Relaxed structures from a DFT study of these cases:
- a regular C-C bond with added H and OH near the interface of SiO2 on the polar faces of 4H-SiC (model 4)
- a regular C-C bond near the interface of SiO2 on the polar faces of 4H-SiC (model 4)

They can include metastable forms and reference structures, such as a clean host or a free molecule. Learned potentials proposed many of the starting structures, and made any amorphous part.

A periodic cell (C92H10O63Si118, charge -1, net moment 1 μB), relaxed in r2SCAN:
283
Lattice="11.0972 0 0 -0.4268 11.089 0 -0.2095 -0.4619 25.8273" pbc="T T T"
C 8.883 4.112 0.631
C 10.216 9.211 0.551
C 1.648 0.388 0.703
C 9.74 1.116 0.709
C 6.709 1.908 0.674
C 0.762 3.324 0.7
C 7.178 9.959 0.684
C 4.182 10.659 0.737
C 3.771 2.568 0.82
C 5.922 4.707 0.797
C 2.95 5.527 0.767
C -0.041 6.273 0.752
C 8.05 7.025 0.779
C 5.075 7.73 0.819
C 2.184 8.553 0.764
Si 6.317 0.146 1.253
Si 0.354 1.603 1.336
Si 8.45 2.365 1.285
Si 2.481 3.811 1.345
Si 10.594 4.562 1.329
Si 1.683 6.78 1.297
Si 9.774 7.515 1.301
Si 0.807 9.742 1.306
Si 8.923 10.454 1.254
Si 3.352 0.836 1.37
Si 7.63 5.297 1.359
Si 4.649 5.999 1.353
Si 6.776 8.232 1.375
Si 5.449 3.049 1.507
Si 3.846 8.964 1.509
C 6.359 0.124 3.191
C 0.373 1.594 3.224
C 8.478 2.344 3.201
C 2.499 3.808 3.245
C 10.61 4.553 3.224
C 1.672 6.785 3.211
C 9.774 7.52 3.208
C 0.805 9.722 3.208
C 8.922 10.457 3.175
C 3.365 0.842 3.259
C 5.487 3.055 3.34
C 7.633 5.289 3.25
C 4.666 6.012 3.255
C 6.787 8.251 3.257
C 3.822 8.982 3.342
Si 9.76 1.1 3.833
Si -0.044 6.286 3.838
Si 10.195 9.235 3.843
Si 7.214 9.981 3.842
Si 1.653 0.359 3.861
Si 6.79 1.828 3.881
Si 3.77 2.569 3.905
Si 0.792 3.32 3.861
Si 8.912 4.057 3.863
Si 5.936 4.793 3.904
Si 2.943 5.537 3.857
Si 8.073 7.019 3.865
Si 5.098 7.737 3.907
Si 2.087 8.494 3.875
Si 4.241 10.723 3.891
C 1.662 0.364 5.746
C 9.767 1.099 5.731
C 0.8 3.317 5.744
C 8.918 4.052 5.749
C 2.946 5.538 5.741
C -0.044 6.28 5.728
C 10.199 9.24 5.733
C 7.218 9.98 5.738
C 6.795 1.833 5.769
C 3.791 2.574 5.776
C 5.94 4.794 5.777
C 8.07 7.014 5.752
C 5.093 7.75 5.776
C 2.087 8.5 5.752
C 4.242 10.722 5.77
Si 8.073 0.605 6.4
Si 5.086 1.351 6.417
Si 2.083 2.094 6.392
Si 10.194 2.82 6.388
Si 7.221 3.558 6.408
Si 4.226 4.303 6.39
Si 1.234 5.046 6.365
Si 9.349 5.778 6.378
Si 6.365 6.517 6.406
Si 3.376 7.264 6.38
Si 0.38 8.005 6.377
Si 8.494 8.744 6.378
Si 5.519 9.483 6.401
Si 2.526 10.227 6.384
Si -0.473 10.965 6.377
C 1.239 5.049 8.243
C -0.034 -0.116 8.268
C 8.077 0.604 8.295
C 5.091 1.349 8.314
C 2.093 2.107 8.276
C 10.197 2.819 8.284
C 7.225 3.557 8.303
C 4.233 4.3 8.27
C 9.348 5.775 8.267
C 6.357 6.513 8.288
C 3.382 7.266 8.258
C 0.385 8.008 8.265
C 8.496 8.741 8.268
C 5.525 9.482 8.298
C 2.537 10.232 8.269
Si 1.685 0.383 8.89
Si 9.778 1.094 8.938
Si 6.805 1.835 8.948
Si 3.802 2.586 8.922
Si 0.802 3.338 8.902
Si 8.933 4.055 8.936
Si 5.934 4.782 8.918
Si 2.95 5.537 8.868
Si -0.039 6.27 8.88
Si 8.064 7.008 8.891
Si 5.083 7.756 8.916
Si 2.107 8.502 8.877
Si 10.202 9.251 8.888
Si 7.236 9.973 8.936
Si 4.242 10.706 8.938
C 2.952 5.536 10.721
C -0.035 6.274 10.748
C 2.114 8.504 10.741
C 1.706 0.397 10.753
C 9.785 1.091 10.836
C 6.817 1.83 10.841
C 3.8 2.593 10.812
C 0.793 3.353 10.776
C 8.935 4.06 10.838
C 5.927 4.768 10.804
C 8.06 7.003 10.756
C 5.085 7.753 10.806
C 10.213 9.257 10.758
C 7.25 9.971 10.833
C 4.255 10.697 10.838
Si 1.681 6.773 11.337
Si 9.783 7.517 11.327
Si 0.843 9.758 11.335
Si 3.416 0.871 11.449
Si 0.409 1.62 11.404
Si 2.495 3.838 11.403
Si 7.625 5.278 11.427
Si 4.639 6.014 11.396
Si 6.806 8.245 11.427
Si 6.4 0.104 11.489
Si 8.53 2.335 11.511
Si 5.506 3.032 11.469
Si 10.633 4.589 11.5
Si 3.792 8.966 11.474
Si 8.957 10.453 11.527
C 9.763 7.531 13.14
C 0.439 1.643 13.235
C 2.373 3.953 13.245
C 1.684 6.793 13.169
C 0.884 9.819 13.153
C 7.561 5.261 13.309
C 4.608 5.996 13.266
C 6.814 8.231 13.311
C 6.429 0.086 13.391
C 3.534 0.913 13.368
C 8.569 2.341 13.43
C 5.465 2.911 13.395
C 3.784 8.924 13.443
C 10.605 4.644 13.506
C 8.984 10.429 13.554
H 3.121 3.25 13.669
Si 8.122 7.004 13.816
Si 1.711 0.416 13.855
Si 5.816 4.731 13.922
Si 2.884 5.584 13.869
Si 0.009 6.511 13.932
Si 5.129 7.672 13.916
Si 1.915 8.473 13.92
Si 10.391 9.133 13.927
Si 6.885 1.809 14.041
C 4.282 2.114 13.985
Si 0.798 3.334 13.989
Si 8.868 4.114 14.036
Si 4.278 10.658 13.974
Si 9.925 1.123 14.079
Si 7.214 9.915 14.069
H 4.121 2.258 15.053
C 0.405 8.05 15.146
O 1.448 0.261 15.44
O 8.45 6.982 15.428
O 5.636 4.877 15.549
O 2.822 5.542 15.505
O 5.412 7.489 15.53
O 10.283 1.277 15.632
O 0.991 3.059 15.586
O 4.307 10.604 15.622
O 7.016 1.901 15.677
O 8.601 4.355 15.661
O 6.828 9.823 15.698
H 0.385 8.129 16.225
Si 0.856 1.564 16.368
Si 8.466 5.753 16.491
Si 5.615 6.204 16.511
Si 5.515 10.171 16.623
H 2.995 0.976 16.752
Si 2.903 5.554 17.118
O 2.401 1.607 17.164
Si 6.755 1.833 17.273
O 7.051 6.025 17.295
O 9.792 5.782 17.399
O 1.451 6.16 17.545
O 4.314 6.327 17.471
O 6.32 0.319 17.58
O 5.49 2.796 17.57
O 0.095 1.555 17.826
O 4.898 9.175 17.77
O 3.212 4.191 17.922
Si -0.021 6.259 18.234
O 7.987 2.059 18.316
Si 4.458 3.439 18.634
O -0.355 7.812 18.585
O 10.437 10.419 19.229
Si 0.14 0.937 19.278
Si 4.566 9.65 19.3
O 3.938 -0.212 19.392
O 3.773 2.378 19.597
O 5.433 4.335 19.62
O 0.038 5.286 19.552
Si -0.048 8.997 19.645
O 1.555 9.069 19.795
Si 8.469 2.001 19.881
O 5.941 9.994 20.021
O 1.559 0.989 20.081
Si 3.172 1.008 20.137
O 10.068 1.783 20.054
O 2.235 6.516 20.243
O 3.996 8.417 20.195
O 7.907 3.418 20.482
Si 2.503 8.069 20.637
O 7.858 0.795 20.799
Si 1.078 5.485 20.753
Si 6.401 3.92 20.857
O 8.241 9.305 20.965
O 10.561 8.478 21.108
Si 7.033 10.359 21.107
O 1.808 4.182 21.388
O 5.748 2.646 21.602
O 3.623 1.044 21.728
O 8.544 6.761 21.729
Si 9.134 8.268 21.807
O 6.478 5.177 21.88
O 0.39 6.184 22.047
O 2.136 8.233 22.226
Si 4.523 2.138 22.498
O 6.524 10.066 22.622
Si 7.463 6.104 22.748
Si 2.416 4.377 22.895
O 3.716 3.46 22.989
Si 1.389 7.031 23.035
O 2.616 5.957 23.302
O 6.629 7.371 23.408
O 9.175 8.56 23.419
Si 6.238 8.938 23.746
O 5.184 1.524 23.866
O 8.223 5.155 23.871
O 7.636 2.532 24.037
O 4.631 9.01 23.96
O 2.968 -0.354 24.138
O 1.027 1.446 24.103
O 10.098 3.207 24.086
O 1.407 3.974 24.07
O -0.032 10.074 24.074
O 0.331 7.477 24.183
Si 10.372 8.686 24.513
Si 8.637 3.712 24.561
Si 1.476 0.008 24.672
Si 0.463 2.847 24.68
Si 6.249 2.26 24.839
Si 3.463 9.619 24.875
O 7.034 9.473 25.058
O 5.731 3.825 25.206
O 2.452 8.323 25.203
H 9.538 0.662 25.437
H 2.778 5.076 25.503
H -0.252 5.796 25.484
H 7.804 6.566 25.515
H 3.626 2.117 25.554
H 4.806 7.275 25.554

A periodic cell (C92H10O63Si118, charge +2), relaxed in HSE06:
283
Lattice="11.0972 0 0 -0.4268 11.089 0 -0.2095 -0.4619 25.8273" pbc="T T T"
C 10.209 9.209 0.565
C 1.639 0.39 0.726
C 9.732 1.121 0.73
C 6.706 1.915 0.698
C 0.757 3.327 0.722
C 8.88 4.12 0.658
C 7.17 9.957 0.681
C 3.764 2.571 0.843
C 5.918 4.711 0.815
C 2.939 5.531 0.792
C -0.047 6.278 0.777
C 8.041 7.027 0.805
C 5.065 7.733 0.84
C 2.179 8.562 0.77
C 4.175 10.663 0.758
Si 6.312 0.148 1.258
Si 8.445 2.371 1.302
Si 10.589 4.567 1.347
Si 1.676 6.789 1.313
Si 9.764 7.518 1.317
Si 0.798 9.743 1.316
Si 8.913 10.455 1.258
Si 3.343 0.838 1.383
Si 0.344 1.605 1.35
Si 2.473 3.814 1.362
Si 7.621 5.301 1.383
Si 4.641 6.001 1.367
Si 6.766 8.237 1.39
Si 5.44 3.054 1.524
Si 3.836 8.969 1.523
C 6.346 0.127 3.201
C 0.357 1.597 3.243
C 8.464 2.348 3.22
C 10.597 4.555 3.245
C 1.658 6.789 3.229
C 9.76 7.522 3.226
C 0.789 9.723 3.222
C 8.907 10.46 3.186
C 3.349 0.844 3.275
C 2.484 3.81 3.265
C 7.619 5.291 3.275
C 4.652 6.014 3.272
C 6.772 8.256 3.275
C 5.472 3.057 3.361
C 3.805 8.985 3.359
Si 9.743 1.102 3.835
Si -0.058 6.289 3.842
Si 10.178 9.238 3.843
Si 7.199 9.986 3.842
Si 1.635 0.36 3.861
Si 6.775 1.831 3.882
Si 3.753 2.571 3.908
Si 0.776 3.322 3.865
Si 8.898 4.059 3.871
Si 5.92 4.795 3.91
Si 2.927 5.54 3.86
Si 8.057 7.023 3.869
Si 5.081 7.74 3.908
Si 2.07 8.498 3.878
Si 4.225 10.726 3.889
C 9.743 1.103 5.746
C -0.065 6.281 5.743
C 10.176 9.241 5.743
C 7.197 9.987 5.749
C 1.638 0.364 5.757
C 6.773 1.837 5.782
C 3.768 2.575 5.79
C 0.779 3.319 5.758
C 8.898 4.053 5.768
C 5.919 4.795 5.793
C 2.925 5.54 5.755
C 8.05 7.018 5.763
C 5.07 7.753 5.785
C 2.065 8.501 5.765
C 4.219 10.725 5.778
Si 8.047 0.612 6.398
Si 5.064 1.352 6.406
Si 2.057 2.093 6.383
Si 10.175 2.822 6.386
Si 7.198 3.561 6.403
Si 4.202 4.304 6.382
Si 1.213 5.046 6.361
Si 9.327 5.78 6.372
Si 6.342 6.521 6.394
Si 3.353 7.266 6.373
Si 0.356 8.007 6.37
Si 8.469 8.749 6.368
Si 5.497 9.486 6.386
Si 2.503 10.228 6.375
Si 10.597 10.965 6.367
C 11.024 -0.119 8.268
C 8.041 0.618 8.317
C 5.063 1.349 8.318
C 2.058 2.1 8.28
C 10.177 2.821 8.306
C 7.198 3.564 8.316
C 4.204 4.296 8.277
C 1.215 5.046 8.257
C 9.319 5.777 8.274
C 6.328 6.521 8.285
C 3.353 7.268 8.266
C 0.355 8.007 8.272
C 8.462 8.747 8.27
C 5.498 9.487 8.291
C 2.507 10.23 8.273
Si 2.927 5.537 8.85
Si 1.642 0.372 8.861
Si 9.748 1.095 8.922
Si 6.762 1.85 8.942
Si 3.766 2.575 8.888
Si 0.785 3.337 8.897
Si 8.909 4.059 8.919
Si 5.904 4.797 8.889
Si -0.068 6.269 8.861
Si 8.033 7.014 8.867
Si 5.056 7.766 8.886
Si 2.075 8.502 8.861
Si 10.167 9.248 8.866
Si 7.201 9.979 8.916
Si 4.215 10.702 8.91
C 1.645 0.374 10.735
C 2.932 5.535 10.728
C -0.066 6.265 10.746
C 8.024 7.01 10.745
C 2.074 8.5 10.746
C 9.746 1.093 10.847
C 3.753 2.558 10.796
C 0.786 3.349 10.822
C 8.912 4.06 10.846
C 5.891 4.797 10.789
C 5.057 7.774 10.788
C 10.166 9.248 10.752
C 7.205 9.986 10.836
C 4.223 10.689 10.825
C 6.751 1.863 10.895
Si 1.647 6.765 11.308
Si 9.747 7.507 11.3
Si 0.786 9.738 11.319
Si 3.347 0.811 11.396
Si 0.379 1.602 11.382
Si 5.416 3.096 11.412
Si 2.512 3.83 11.365
Si 7.603 5.289 11.389
Si 4.617 6.057 11.359
Si 6.772 8.252 11.401
Si 6.348 0.115 11.465
Si 8.484 2.341 11.472
Si 10.614 4.587 11.481
Si 3.755 8.963 11.45
Si 8.913 10.441 11.489
C 9.736 7.491 13.12
C 0.421 1.613 13.249
C 4.593 6.096 13.24
C 1.648 6.748 13.15
C 0.778 9.748 13.161
C 3.34 0.638 13.281
C 5.106 3.291 13.344
C 2.565 3.851 13.301
C 7.583 5.274 13.28
C 6.787 8.228 13.302
C 6.359 0.074 13.398
C 8.548 2.348 13.416
C 3.73 8.907 13.429
C 10.637 4.611 13.517
C 8.937 10.405 13.549
H 3.6 1.582 13.702
Si 1.628 0.3 13.85
Si 8.112 7.007 13.804
C 3.744 3.327 13.924
Si 5.853 4.955 13.897
Si 2.908 5.673 13.874
Si -0.018 6.487 13.928
Si 5.093 7.731 13.917
Si 1.867 8.439 13.909
Si 10.329 9.063 13.925
Si 9.889 1.081 13.979
H 5.569 2.552 14.011
Si 0.83 3.306 13.963
Si 8.867 4.132 14.049
Si 4.192 10.602 13.987
Si 7.179 9.863 14.08
Si 7.159 1.502 14.176
C 0.368 8.006 15.14
O 3.736 2.96 15.174
O 8.44 6.979 15.41
O 1.492 0.381 15.498
O 5.706 4.999 15.514
O 2.81 5.561 15.492
O 5.371 7.557 15.534
O 10.107 1.255 15.606
O 1.028 2.969 15.592
H 2.832 3.017 15.564
O 4.266 10.563 15.617
O 7.083 1.853 15.712
O 8.592 4.369 15.658
O 6.796 9.848 15.698
Si 0.516 1.496 16.187
H 0.362 8.061 16.221
Si 8.47 5.776 16.506
Si 5.634 6.287 16.529
Si 5.461 10.139 16.642
Si 2.922 5.56 17.125
Si 6.768 1.793 17.33
O 7.065 6.09 17.306
O 9.812 5.765 17.379
O 1.457 6.101 17.537
O 4.318 6.337 17.469
O 6.234 0.316 17.564
O 5.594 2.853 17.556
O 0.591 1.452 17.761
O 3.279 4.13 17.796
O 4.907 9.144 17.8
O 8.052 1.943 18.279
Si -0.009 6.231 18.253
Si 4.515 3.435 18.618
O -0.327 7.788 18.554
O 10.521 10.393 19.137
Si 0.268 0.875 19.248
O 3.957 -0.265 19.439
O 3.761 2.283 19.404
Si 4.598 9.613 19.351
O 5.433 4.313 19.635
O 0.052 5.259 19.554
Si -0.005 8.961 19.628
O 10.157 1.784 19.834
O 1.594 9.014 19.773
Si 8.538 1.956 19.851
O 5.972 10.031 20.024
O 1.625 0.95 20.108
Si 3.242 0.982 20.171
O 2.248 6.479 20.234
O 4.034 8.372 20.224
O 7.946 3.38 20.383
Si 2.53 8.026 20.65
O 7.994 0.758 20.796
Si 6.463 3.901 20.843
Si 1.084 5.468 20.773
O 8.253 9.27 20.951
O 10.569 8.485 21.077
Si 7.076 10.342 21.125
O 1.802 4.163 21.404
O 5.82 2.61 21.556
O 3.683 1.112 21.727
O 8.577 6.75 21.735
O 6.552 5.153 21.848
Si 9.156 8.256 21.809
O 0.387 6.189 22.036
O 2.14 8.206 22.221
Si 4.598 2.19 22.505
O 6.544 10.061 22.626
Si 7.485 6.109 22.752
O 3.814 3.543 22.908
Si 2.45 4.367 22.899
Si 1.381 7.019 23.044
O 2.596 5.944 23.31
O 6.626 7.373 23.376
O 9.197 8.561 23.41
Si 6.235 8.933 23.752
O 5.216 1.575 23.874
O 8.215 5.175 23.896
O 4.631 9.03 23.972
O 0.947 1.413 24.128
O 7.663 2.551 24.07
O 10.129 3.294 24.107
O 1.513 3.878 24.089
O -0.008 10.042 24.089
O 2.967 -0.336 24.165
O 0.328 7.454 24.191
Si 10.377 8.671 24.526
Si 8.652 3.742 24.59
Si 1.464 0 24.695
Si 0.469 2.843 24.7
Si 6.276 2.286 24.872
Si 3.457 9.627 24.893
O 7.029 9.438 25.072
O 5.745 3.837 25.244
O 2.443 8.336 25.227
H 9.531 0.673 25.458
H 2.761 5.077 25.529
H -0.259 5.803 25.51
H 7.791 6.558 25.542
H 3.625 2.119 25.578
H 4.795 7.281 25.576

A periodic cell (C92H10O63Si118, charge +2), relaxed in HSE06:
283
Lattice="11.0972 0 0 -0.4268 11.089 0 -0.2095 -0.4619 25.8273" pbc="T T T"
C 10.213 9.211 0.565
C 1.641 0.392 0.728
C 9.735 1.124 0.731
C 6.709 1.92 0.702
C 0.76 3.33 0.724
C 8.883 4.123 0.662
C 7.172 9.964 0.678
C 3.767 2.575 0.845
C 5.92 4.716 0.818
C 2.942 5.535 0.793
C -0.044 6.281 0.778
C 8.044 7.032 0.807
C 5.066 7.737 0.841
C 2.181 8.565 0.773
C 4.177 10.666 0.761
Si 6.314 0.152 1.26
Si 8.449 2.374 1.304
Si 10.592 4.57 1.349
Si 1.678 6.792 1.315
Si 9.767 7.521 1.319
Si 0.801 9.745 1.319
Si 8.916 10.457 1.256
Si 3.345 0.841 1.385
Si 0.348 1.608 1.351
Si 2.475 3.818 1.363
Si 7.624 5.305 1.384
Si 4.643 6.006 1.369
Si 6.767 8.241 1.388
Si 5.442 3.058 1.526
Si 3.838 8.972 1.526
C 6.347 0.13 3.202
C 0.361 1.599 3.244
C 8.468 2.351 3.22
C 10.601 4.559 3.246
C 1.66 6.793 3.232
C 9.762 7.525 3.228
C 0.792 9.726 3.226
C 8.908 10.461 3.186
C 3.352 0.848 3.278
C 2.487 3.814 3.266
C 7.622 5.295 3.275
C 4.653 6.018 3.275
C 6.773 8.258 3.275
C 5.474 3.062 3.362
C 3.806 8.988 3.362
Si 9.746 1.104 3.833
Si -0.055 6.292 3.845
Si 10.18 9.24 3.845
Si 7.199 9.987 3.842
Si 1.639 0.363 3.863
Si 6.778 1.834 3.881
Si 3.756 2.575 3.908
Si 0.78 3.325 3.866
Si 8.901 4.063 3.87
Si 5.923 4.8 3.91
Si 2.929 5.544 3.862
Si 8.059 7.026 3.87
Si 5.083 7.744 3.912
Si 2.072 8.5 3.883
Si 4.227 10.729 3.891
C 9.746 1.104 5.74
C -0.061 6.284 5.746
C 10.178 9.243 5.745
C 7.194 9.986 5.748
C 1.642 0.366 5.761
C 6.776 1.839 5.777
C 3.773 2.579 5.791
C 0.782 3.321 5.76
C 8.902 4.057 5.764
C 5.923 4.802 5.791
C 2.926 5.543 5.758
C 8.052 7.021 5.765
C 5.07 7.756 5.793
C 2.068 8.502 5.772
C 4.219 10.726 5.782
Si 8.05 0.609 6.389
Si 5.069 1.353 6.401
Si 2.063 2.096 6.383
Si 10.175 2.824 6.38
Si 7.202 3.565 6.398
Si 4.208 4.311 6.38
Si 1.215 5.048 6.364
Si 9.33 5.785 6.374
Si 6.345 6.527 6.399
Si 3.353 7.266 6.383
Si 0.358 8.009 6.374
Si 8.47 8.752 6.37
Si 5.495 9.489 6.395
Si 2.504 10.229 6.38
Si 10.6 10.967 6.365
C 11.027 -0.115 8.267
C 8.045 0.61 8.293
C 5.071 1.348 8.308
C 2.071 2.105 8.285
C 10.174 2.82 8.295
C 7.203 3.566 8.303
C 4.215 4.307 8.272
C 1.216 5.045 8.262
C 9.324 5.784 8.275
C 6.331 6.529 8.29
C 3.351 7.262 8.284
C 0.356 8.01 8.278
C 8.463 8.754 8.271
C 5.489 9.489 8.31
C 2.503 10.229 8.285
Si 1.639 0.377 8.857
Si 9.741 1.094 8.912
Si 6.78 1.844 8.921
Si 3.793 2.588 8.87
Si 0.778 3.332 8.883
Si 8.91 4.064 8.914
Si 5.919 4.801 8.892
Si 2.927 5.526 8.859
Si -0.064 6.272 8.869
Si 8.037 7.024 8.87
Si 5.053 7.762 8.908
Si 2.072 8.496 8.877
Si 10.167 9.253 8.869
Si 7.198 9.983 8.92
Si 4.206 10.713 8.915
C 1.635 0.387 10.748
C 8.031 7.029 10.744
C 9.729 1.086 10.825
C 6.783 1.847 10.825
C 3.805 2.583 10.781
C 0.771 3.332 10.808
C 8.917 4.069 10.83
C 5.916 4.799 10.783
C 2.931 5.507 10.759
C -0.056 6.27 10.755
C 5.042 7.766 10.816
C 2.072 8.489 10.769
C 10.169 9.26 10.755
C 7.189 9.988 10.834
C 4.198 10.711 10.861
Si 3.331 0.875 11.32
Si 2.497 3.78 11.304
Si 1.655 6.747 11.349
Si 9.753 7.518 11.303
Si 0.788 9.738 11.323
Si 0.331 1.594 11.382
Si 5.521 3.083 11.437
Si 7.622 5.311 11.392
Si 4.629 6.025 11.383
Si 6.766 8.258 11.415
Si 6.347 0.136 11.473
Si 8.487 2.349 11.471
Si 10.61 4.591 11.472
Si 3.745 8.973 11.472
Si 8.895 10.442 11.495
C 9.766 7.516 13.12
C 1.706 6.667 13.204
C 0.819 9.761 13.168
C 3.259 1.027 13.346
C 0.291 1.58 13.251
C 5.66 3.127 13.337
C 2.514 3.57 13.324
C 7.631 5.343 13.273
C 4.603 6.005 13.263
C 6.767 8.25 13.309
C 6.326 0.161 13.384
C 8.524 2.365 13.4
C 3.057 2.351 13.526
C 10.634 4.626 13.491
C 3.713 8.986 13.451
C 8.893 10.398 13.528
Si 8.125 7.052 13.809
Si 1.486 0.33 13.876
H 4.747 2.893 13.879
Si 5.939 4.86 13.889
Si 2.949 5.48 13.908
Si -0.003 6.488 13.933
Si 5.082 7.715 13.922
Si 1.89 8.414 13.929
Si 10.323 9.086 13.931
Si 9.738 1.078 13.989
Si 6.85 1.88 14.024
Si 0.67 3.24 13.991
Si 8.859 4.141 14.015
Si 4.209 10.729 14.006
Si 7.11 9.936 14.064
C 0.37 8.018 15.14
O 8.457 7.013 15.417
O 1.369 0.362 15.502
O 5.705 4.947 15.507
O 2.813 5.334 15.513
O 5.355 7.525 15.529
O 9.977 1.173 15.625
O 0.795 2.96 15.609
O 8.608 4.389 15.631
O 4.222 10.649 15.622
O 6.966 1.941 15.654
O 3.586 2.337 15.749
O 6.733 9.873 15.682
Si 0.372 1.471 16.201
H 4.404 2.606 16.196
H 2.901 2.832 16.206
H 0.373 8.07 16.221
Si 8.476 5.786 16.488
Si 5.631 6.244 16.502
Si 5.434 10.217 16.637
Si 2.909 5.51 17.14
Si 6.767 1.858 17.261
O 7.062 6.076 17.283
O 9.809 5.764 17.377
O 4.307 6.295 17.436
O 1.451 6.103 17.504
O 6.231 0.383 17.56
O 5.56 2.902 17.573
O 0.526 1.43 17.767
O 4.864 9.201 17.77
O 3.238 4.131 17.921
O 8.037 2.019 18.243
Si -0.01 6.224 18.242
O -0.326 7.779 18.557
Si 4.513 3.449 18.698
O 10.507 10.382 19.161
Si 0.242 0.867 19.263
Si 4.584 9.61 19.338
O 3.947 -0.271 19.478
O 3.792 2.271 19.464
O 0.064 5.244 19.537
Si -0.01 8.95 19.634
O 5.437 4.33 19.69
O 10.129 1.775 19.843
Si 8.511 1.966 19.821
O 1.589 9.009 19.77
O 5.976 9.983 20.001
O 1.613 0.962 20.104
Si 3.229 0.973 20.203
O 2.246 6.469 20.22
O 4.028 8.352 20.192
O 7.941 3.38 20.404
Si 2.528 8.015 20.635
O 7.947 0.757 20.741
Si 1.087 5.455 20.763
Si 6.469 3.895 20.888
O 8.267 9.288 20.955
O 10.571 8.468 21.084
Si 7.066 10.337 21.102
O 1.81 4.156 21.402
O 5.817 2.598 21.582
O 8.565 6.758 21.74
O 3.66 1.104 21.763
Si 9.154 8.26 21.814
O 6.554 5.141 21.896
O 0.389 6.176 22.027
O 2.143 8.197 22.207
Si 4.589 2.181 22.525
O 6.534 10.062 22.607
Si 7.489 6.117 22.774
O 3.812 3.54 22.922
Si 2.449 4.366 22.899
Si 1.38 7.015 23.031
O 2.596 5.943 23.306
O 6.629 7.382 23.393
O 9.197 8.563 23.415
Si 6.234 8.945 23.749
O 5.212 1.57 23.893
O 8.233 5.189 23.914
O 4.631 9.035 23.973
O 0.951 1.415 24.13
O 7.661 2.562 24.07
O 10.129 3.289 24.11
O 1.507 3.884 24.09
O -0.005 10.044 24.09
O 2.968 -0.334 24.168
O 0.331 7.455 24.18
Si 10.381 8.672 24.525
Si 8.656 3.746 24.595
Si 1.466 0.002 24.698
Si 0.47 2.844 24.702
Si 6.277 2.29 24.878
Si 3.458 9.629 24.897
O 7.026 9.462 25.067
O 5.746 3.842 25.247
O 2.444 8.339 25.231
H 9.534 0.676 25.459
H 2.763 5.081 25.53
H -0.256 5.807 25.511
H 7.796 6.563 25.545
H 3.628 2.122 25.58
H 4.794 7.286 25.576
